Calculations on aqueous [TaOF2(OH)3]²⁻ (octahedral, singlet) with ωB97M-V/SMD//B3LYP-D4 with no outer waters yield an intrinsic atomic orbital charge on Ta of 1.92 e, a mean intrinsic atomic orbital charge per F ligand of -0.68 e, a mean intrinsic atomic orbital charge per hydroxide ligand of -0.55 e, an intrinsic atomic orbital charge on the oxo ligand of -0.92 e and an intrinsic atomic orbital charge on the most positive H of 0.383 e.
With rev-vdW-DF2//r²SCAN+rVV10, we obtain for the reaction APTES → C9H22NO3Si* + H* (by N-H scission; APTES = (3-aminopropyl)triethoxysilane) on amorphous HfO2 with 6.7 OH per nm² (1.19 nm² cell) (remark: r2SCAN+rVV10 missed its lab check on barriers; a higher saddle may lie on the way; an unconfirmed saddle; one patch of a glass that a learned potential made) an activation barrier (from the adsorbed state) of 1.19 eV and a transition-state energy (relative to the separated reactants) of -0.60 eV.
Calculations on the removal of one surface atom as Co(g) on initially bare CoSi2(111), ending in a Si-Co-Si trilayer, after adsorbing 3.6 H per nm² (1.10 nm² cell) with r²SCAN+rVV10 (remark: not checked against measurements; an upper bound) yield a removal energy (at the easiest site found, with any ligands taken from the surface) of 6.61 eV.
With B2GP-PLYP-D3(BJ)//ωB97X-D3(BJ), we obtain for the gas-phase dissociation Al(iPr) → Al + iPr (remark: not checked against measurements) a bond dissociation energy at 0 K of 2.52 eV.
Calculations on the gas-phase dissociative ionization e⁻ + Si(nPr)(OMe)3 → Si(OMe)3⁺ + nPr + 2 e⁻ with B2GP-PLYP-D3(BJ)//ωB97X-D3(BJ) (remark: not checked against measurements) yield a thermochemical threshold energy at 0 K of 9.90 eV.
With RPBE on r²SCAN+rVV10 geometries, we obtain for one Al atom on a free-standing octahedral (1T) TiS2 monolayer missing one S atom from its upper face (remark: not checked against measurements) a barrier to pass through the sheet from where it lands (from above) of 1.35 eV and a barrier to pass through the sheet from where it lands (from below) of 1.55 eV.
With r²SCAN-D4//PBE0-D3(BJ), we obtain for the gas-phase reaction GaEt3(thf) → GaEt3 + THF (thf: tetrahydrofuran) (remark: this method missed its lab check) a bond dissociation enthalpy at 298 K of 59.9 kJ/mol.
With r²SCAN+rVV10, we obtain for the reaction Si-O + HCl → Si-Cl + H-O of one molecule with one Si-O bond in silicon oxycarbide (amorphous, 9 at% C, 0 at% H, model formula Si42C10O64) (at one 1.67 Å bond picked as typical, with the attacked Si bonded to 3 O and 1 C, and the leaving O to 2 Si at an angle of 131° to the bond, in the product) (remark: the glass is a bond-switching model) a distance from the attacked Si to the leaving O of 3.82 Å, a distance from the attacked Si to the molecule's Cl of 2.03 Å, a distance from the molecule's Cl to the transferred H of 2.11 Å and a distance from the leaving O to the transferred H of 0.96 Å.
With LDA on r²SCAN geometries, we obtain for the coherent twin boundary with (112) as the twin plane in Mo (Im-3m, no. 229) (under 2% tensile biaxial strain in the plane) (remark: not checked against measurements) a fault energy of 611 mJ/m².
Calculations on HBr-induced splitting of GaCl2(H2O)-NH2 (GaN model cluster) at its Ga–N bond under aqueous conditions (3 further explicit waters, etchant at 1 mol/L, its parts already together, a path on which the metal first binds the new group) with B3LYP-D4/C-PCM (remark: this method missed its lab check; the metal has fewer neighbors than in many solids, so may react far more easily than its film; the metal may hold too few waters; ωB97M-V's barriers on metals are below measured ones) yield a Gibbs energy rise at 25 °C (between the two points that set ωB97M-V's barrier) of 54.6 kJ/mol.
Calculations on the first transition state in the aqueous oxidation of the Si-H bond of Si(OSiH3)3-H (a cluster model of silicon's native oxide) by H2O2 with HF (3 further explicit waters, etchant at 1 mol/L, its parts already together, multistep oxidation; at this point: Si-O forms and H transfer) with ωB97M-V/SMD//B3LYP-D4 yield a Si-H Wiberg bond order (bond to the leaving group) of 0.82, an intrinsic atomic orbital charge on the central Si of 1.62 e, an intrinsic atomic orbital charge on the leaving H of -0.21 e and a Si-O Wiberg bond order (forming bond) of 0.26.
With LC-ωPBE-D3(BJ)/SMD//B3LYP-D4, we obtain for aqueous-phase scission of the germanium–tin bond in Ge(OH)3-SnH3 (a molecular model for GeSn) by the F⁻ ion (3 further explicit waters, etchant at 1 mol/L, an alternative to the lowest path found, associative path) (remark: this method missed its lab check) a Gibbs energy barrier at 25 °C (largest rise from the reactants or any minimum reached first) of 139.6 kJ/mol.
Calculations on interstitial C in 3C-SiC (F-43m) (3C polytype, charge 0, spin 1, about D2d symmetry, nucleus: Si with 4 C at 1.87 to 1.89 Å, 7.33 Å from the atom with the most spin, mean of 8 alike) with PBEsol on HSE06 geometries (remark: not a gapped ground state in this method; the isotropic part lacks core polarization) yield an isotropic ²⁹Si hyperfine coupling a of -4.14 MHz and an axial ²⁹Si hyperfine coupling b (A∥ = a + 2b) of -0.10 MHz.
With rev-vdW-DF2, we obtain for the reaction CHCCCHCHC* → CHCHCCCH* + C* on Ni/Si-terminated NiSi(111) a C-C distance in the transition state (breaking bond) of 2.28 Å, a magnitude of the transition state's imaginary frequency (rigid slab) of 270 cm-1, a net Bader charge on the adsorbate in the transition state of -4.70 e and a zero-point correction to the forward barrier of -0.07 eV.
Calculations on an O atom (neighbours Ga at 1.83 Å (which has 4 O), Zn at 1.90 Å (5 O), Zn at 1.94 Å (4 O); 2.51 Å from the defect) at interstitial H (charge 0; as H on metal; nearest metals Zn at 1.7 Å, Zn at 1.9 Å, Zn at 2.9 Å, Zn at 3.0 Å and Ga at 3.1 Å) in amorphous gallium zinc oxide with an atomic Ga:Zn ratio of 1:2 with LAK on r²SCAN geometries (remark: a learned potential made the glass; this form is never the stable one in HSE06) yield an isotropic ¹⁷O hyperfine coupling of -45.0 MHz, a principal ¹⁷O hyperfine value (smallest in size) of -16.0 MHz, a principal ¹⁷O hyperfine value (middle in size) of -16.0 MHz and a principal ¹⁷O hyperfine value (largest in size) of -103 MHz.
With rev-vdW-DF2, we obtain for *C2H2 → *CHC + *H over Ir(211) (remark: not checked against measurements) a reaction energy (each species adsorbed separately) of -0.36 eV.
With RPBE on r²SCAN geometries, we obtain for the anti-phase boundary on the (001) plane in Cu3Pd (Pm-3m, no. 221) (with a shift of 1/2[110]) (remark: the same calculation in r2SCAN missed its lab check) a fault energy of -34.7 mJ/m².
Calculations on a 180° wall with an (010) wall plane in the polar o-phase (Pca2_1) of ZrO2 (with the tetragonal pattern reversed and the polar layers shifted by half a cell, strained across the polar axis by 0% along a and -1.5% along b) with r²SCAN+rVV10 yield a mean bond length of Zr (inside a domain) of 2.154 Å, a mean bond length of Zr (at the wall) of 2.156 Å and a mean bond length of Zr (at the moving wall's transition state) of 2.231 Å.
Calculations on one H atom captured in an O vacancy in a-InGaZnO_x (In:Ga:Zn = 1:4:1) (charge -1, with H bonded to Ga at 1.56 Å, and 2.45 Å from the nearest O) with r2SCAN (remark: a learned potential made the glass; this method's wavenumbers just missed their lab check) yield a highest harmonic wavenumber of H of 1918 cm-1 and a Bader charge of H of -0.44 e.
Calculations on Y,Ti-codoped polar orthorhombic (Pca2_1) Hf0.5Zr0.5O2 with Y on 6.25% and Ti on 3.12% of the cation sites and compensating vacancies on 1.56% of the O sites (stress-free, one quasi-random Zr15Hf14Y2TiO63 cell, single domain, axis 1 the long one and 3 along the polarization as counted from fluorite) with LDA (remark: not checked against measurements) yield an elastic constant C11 of 391 GPa, an elastic constant C22 of 393 GPa, an elastic constant C33 of 389 GPa, an elastic constant C23 of 139 GPa, an elastic constant C13 of 134 GPa and an elastic constant C12 of 164 GPa.
Calculations on the gas-phase dissociative electron attachment e⁻ + Ta(OH) → Ta⁻ + OH with ωB97M-V//ωB97X-D3(BJ) (remark: not checked against measurements; an atom's spin-orbit lowering may be too small) yield a thermochemical threshold energy at 0 K of 4.90 eV.
With r2SCAN, we obtain for a Ga atom (bonded to 5 O at 1.89 to 2.00 Å) in amorphous indium gallium oxide with an atomic In:Ga ratio of 3:1 (defect-free, quenched sample 1) (remark: such values missed their lab check; a learned potential made the glass; the sign means little, as η is near 1) a quadrupole coupling C_Q of ⁷¹Ga of 24.3 MHz and a field-gradient asymmetry η of 0.92.
With scalar-relativistic MP2, we obtain for an isolated pair of neutral He and Au atoms (lowest electronic state found, classical scattering by the repulsive part of the potential, by centre-of-mass energy) (remark: not checked against measurements) a momentum-transfer cross section (at 100 eV) of 1.73 Å², a momentum-transfer cross section (at 300 eV) of 0.925 Å², a momentum-transfer cross section (at 1000 eV) of 0.407 Å² and a momentum-transfer cross section (at 3000 eV) of 0.163 Å².
Calculations on the gas-phase reaction HfI4 + SiH3OH → Hf(OSiH3)I3 + HI (second reactant: a molecular model of a lone silanol, in its smallest model; surface modeled: silica) with PW6B95-D3(BJ)//ωB97X-D3(BJ) (remark: not checked against measurements) yield an activation enthalpy at 298 K (from separated reactants, singlet path) of -1.1 kJ/mol.
Calculations on a Cl atom (bonded to Si of the surface; one of 3 alike) of reacted AlCl3 (split into Al (on N) and 3 × Cl (on Si)) on clean β-Si3N4(0001) surface (coverage 0.67 per nm²) with HSE06 ΔSCF on r²SCAN+rVV10 geometries (remark: not checked against measurements; the surface is metastable, as it has a lower form; other products may be lower) yield a core-level Cl 2p3/2 binding-energy shift (relative to Cl bonded to Al in gaseous AlCl3) of -1.36 eV.
Calculations on an O atom (bonded to 1 In and 2 Ga at 1.80 to 2.20 Å) in amorphous InGaZnO_x (In/Ga/Zn molar ratio 2/1/1) (defect-free, quenched sample 5) with LAK on r²SCAN geometries (remark: such values missed their lab check; a learned potential made the glass) yield a quadrupole coupling C_Q of ¹⁷O of 4.72 MHz.
With LAK on r²SCAN geometries, we obtain for an O atom (neighbours Ga at 1.88 Å (which has 4 O), Ga at 1.92 Å (4 O), Ga at 1.96 Å (4 O); 1.71 Å from the defect) at an O vacancy (charge +1; the missing O was bonded to 3 Ga; nearest metals Ga at 1.8 Å, Ga at 1.8 Å, Ga at 2.1 Å, Ga at 3.6 Å and Ga at 3.7 Å) in amorphous In-Ga oxide (In:Ga = 1:5) (remark: not checked against measurements; a learned potential made the glass; this form is never the stable one in HSE06) an isotropic ¹⁷O hyperfine coupling of -95.0 MHz, a principal ¹⁷O hyperfine value (smallest in size) of -86.0 MHz, a principal ¹⁷O hyperfine value (middle in size) of -87.0 MHz and a principal ¹⁷O hyperfine value (largest in size) of -112 MHz.
With r²SCAN+rVV10, we obtain for the reaction O-Hf(NEtMe)3* + iPrOH → O-Hf(NEtMe)2(OiPr)* + HNEtMe (co-reactant's ligand exchange; following O-H* + Hf(NEtMe)4 → O-Hf(NEtMe)3* + HNEtMe; the grafted Hf is bonded to one O and one OH of the surface) on low-cristobalite SiO2(101) with 4.9 single silanol groups per square nanometre (1.63 nm² cell) (remark: the saddle covers only part of the step) a lower bound on the transition state's imaginary frequency of 635 cm-1.
Calculations on the gas-phase reaction SiF2(CH3)2 → SiF(CH2)(CH3) + HF with PBE0-D3(BJ) (remark: the same calculation in ωB97M-V missed its lab check on main-group barriers; the saddle lies below the separated products) yield an activation enthalpy at 298 K (one step) of 356.2 kJ/mol and an activation entropy at 298 K and 1 bar (one step) of 14 J/(mol K).
With r2SCAN, we obtain for a Ga atom (bonded to 5 O; to 4 O without the defect; 3.21 Å from the defect) at interstitial H (charge -1; as H on metal; nearest metals Ga at 1.5 Å, In at 1.9 Å, In at 3.1 Å, Ga at 3.2 Å and Ga at 3.2 Å) in amorphous indium gallium oxide with an atomic In:Ga ratio of 1:1 (remark: not checked against measurements; a learned potential made the glass; usually not the lowest form at this charge; without the cell's charged background, about 0.2 eV higher per unit of positive charge; with the core hole its sign may differ) an initial-state Ga 1s binding-energy shift (relative to its element's mean in the defect-free film) of -0.07 eV and an initial-state Ga 1s binding-energy shift (relative to the same atom without the defect) of -0.14 eV.
Calculations on ZrO2 (polar orthorhombic Pca2₁) doped with Co on 6.25% of the cation sublattice and charge-balanced by vacancies on 3.12% of O sites (stress-free, one quasi-random Zr30Co2O62 cell, uniform polarization reversal with oxygen crossing the cation planes, through Pbcm) with HSE06 on r²SCAN+rVV10 geometries yield a theoretical band gap (at the transition state) of 3.92 eV.
Calculations on dissociative electron ionisation of an isolated CrI molecule into Cr⁺, neutral I and 2 outgoing electrons with r²SCAN-D4//ωB97X-D3(BJ) (remark: not checked against measurements; includes a large, rough spin-orbit shift) yield a thermochemical threshold energy at 0 K of 9.96 eV.